Calculated properties

C10H7F3O3 in P-1, No. 2
functional: r2SCAN+rVV10
d_NN(H–O): 0.99 Å
d_NN(C–H): 1.08 Å
d_NN(C–O): 1.23 Å
d_NN(C–F): 1.34 Å
shortest C–C distance: 1.38 Å

La4AgIn in P21/m, No. 11
functional: r2SCAN
d_NN(La–Ag): 2.96 Å
d_NN(La–In): 3.34 Å